short-circuited TiN(111)/Al$_{0.86}$B$_{0.14}$N(0001)/TiN(111) capacitor with a wurtzite film and Ti-terminated electrodes, 8 cation planes thick, ordered alloy with zigzag chains of the rarer cation, rock-salt TiN strained to fit the film, single domain, at the interface that the polarization points away from
functional: r2SCAN+rVV10
remark: not checked against measurements; an interface reacted
areal number density of film N to electrode Ti contacts: 23.3 per nm²
d$_{min}$(N_film–Ti_electrode): 2.12 Å
average contact length d$_{avg}$ from nitrogen in the film to titanium in the electrode: 2.34 Å
areal number density of film Al to electrode Ti contacts: 21.5 per nm²
d$_{min}$(Al_film–Ti_electrode): 2.61 Å
average contact length d$_{avg}$ from aluminum in the film to titanium in the electrode: 2.92 Å

amorphous In-Zn mixed oxide with a molar In-to-Zn ratio of 5:1, In atom (with a share of the trapped electrons; neighbours O at 2.13, 2.14 and 2.15 Å; nearest metal Zn at 2.65 Å; 4.02 Å from the defect) at interstitial H (charge -1; as a hydroxyl; nearest metals In at 2.5 Å, In at 2.6 Å, In at 2.6 Å, In at 2.8 Å and In at 2.9 Å)
functional: HSE06 on r2SCAN geometries
remark: such values missed their lab check, which had only other elements; a learned potential made the glass; it may ionize in a larger cell; metals trap two of the electrons, and in HSE06 such forms are almost never as stable as charge +1
quadrupole coupling constant C_Q of ¹¹⁵In: -347 MHz
electric-field-gradient (EFG) asymmetry η: 0.35

shorted capacitor of polar (Pca21) Hf0.5Zr0.5O2 (001) on Ti-ended TiN(111) and under Ta(110), 8 cation planes thick, ordered alloy, rock-salt TiN and bcc Ta strained to fit the film, abrupt single-domain model, polarization counted from cubic fluorite, polarized away from the top interface
functional: TASK on r2SCAN+rVV10 geometries
remark: not checked against measurements; the film became distorted at an interface
electric field in the film perpendicular to the interfaces (positive in the polarisation direction): -4.2 MV/cm

HfO$_2$:(Al,V) in the polar Pca2₁ phase, on 9.38% and 9.38% of cation sites respectively, stress-free, one quasi-random Hf26Al3V3O64 cell
functional: LDA
remark: not checked against measurements
average high-frequency dielectric constant ε$_∞$: 5.53

bare GaAs(110), surface Ga atom (bonded to 3 As, and to N of the adsorbate; 0.1 Å above the adsorbate-free surface's top heavy atom) beside the adsorbed product of the step SiH3(NiPr2) → SiH3* + NiPr2*, coverage 0.74 per nm²
functional: PBEsol ΔSCF on r2SCAN+rVV10 geometries
remark: its lab check passed, but had no case like this; its calibration, in a metal, may not carry over; the product may have lower forms
E$_B$(Ga 2p3/2) (adsorbate-free surface E$_{vac}$ = 0, calibrated to one experimental line): 1121.46 eV

a 4-atom Mg cluster on Ir(111), unreacted with the surface
functional: RPBE
remark: the same calculation in r2SCAN+rVV10 missed its lab check
heaped or upright form energy, taken relative to the flat-lying form: 1.51 eV

wurtzite GaN (space group P63mc), Ca on Ga's site next to Zn on Ga's site, charge -1, spin 1/2, about Cs symmetry, nucleus: Ga with 4 N at 1.91 to 1.96 Å, 3.42 Å from the atom with the most spin, mean of 2 alike
functional: HSE06
remark: the isotropic part lacks core polarization
principal value of A(⁶⁹Ga) closest to zero: -5.97 MHz
intermediate-magnitude principal value of the ⁶⁹Ga hyperfine tensor: -7.07 MHz
largest-magnitude principal value of the ⁶⁹Ga hyperfine tensor: -7.37 MHz

interstitial H near the HfO$_2$/Si(001) interface, 0.1 Å into the amorphous HfO2 from interface 2, the lower (001) face of Si against HfO2, bonded to 2 Si at charge +1, bonded to 1 Si at charge -1
functional: HSE06
remark: one site in one model; its rebonding leaves an atom further out short of a bond; this method missed its lab check
Fermi-contact term A$_{iso}$ for Si-29, atom of highest spin density, q = 0: -246.9 MHz

wurtzite aluminum nitride (space group P6$_3$mc, No. 186), zinc at the aluminum position adjacent to zinc at the aluminum position, charge +1, spin 3/2, about Cs symmetry, nucleus: N with 3 Al at 1.87 to 1.91 Å and 1 Zn at 1.98 Å, 3.26 Å from the atom with the most spin, mean of 2 alike
functional: r2SCAN on HSE06 geometries
remark: in a test radical the isotropic part was over 25% off the all-electron value
¹⁴N isotropic hyperfine coupling constant: 4.86 MHz
¹⁴N anisotropic hyperfine constant b (A∥ = a + 2b): 3.45 MHz

formation of I* and Si* from SiI* on a CoSi$_2$(110) slab whose termination exposes both Co and Si atoms
functional: r2SCAN+rVV10//rev-vdW-DF2
remark: not checked against measurements
ΔE$_{rxn}$ (species adsorbed separately): 0.06 eV

aqueous half-reaction [Ru(NH3)4(H2O)2]⁴⁺ + e⁻ ⇌ [Ru(NH3)4(H2O)2]³⁺
functional: LC-ωPBE-D3(BJ)/SMD//B3LYP-D4 with no outer waters and a literature proton hydration energy
remark: the same calculation in ωB97M-V/SMD missed its lab check; the method's mean absolute error on like measurements is 0.44 V
standard reduction potential on the SHE scale: 2.72 V

amorphous In-Zn mixed oxide with a molar In-to-Zn ratio of 1:5, O atom (neighbours Zn at 1.96 Å (which has 4 O), Zn at 1.98 Å (4 O), Zn at 2.13 Å (4 O), In at 2.17 Å (5 O); 2.84 Å from the defect) at an O vacancy (charge 0; the missing O was bonded to 4 Zn; nearest metals Zn at 1.7 Å, Zn at 1.9 Å, Zn at 2.1 Å, Zn at 2.8 Å and Zn at 2.9 Å), 1 eV broadening, energy scale calibrated to ZnO's measured peak
functional: LAK with a full core hole on r2SCAN geometries
remark: such values missed their lab check; a learned potential made the glass; it may ionize in a larger cell
energy of the 5th of 5 peaks in the oxygen K-edge X-ray absorption spectrum: 547.2 eV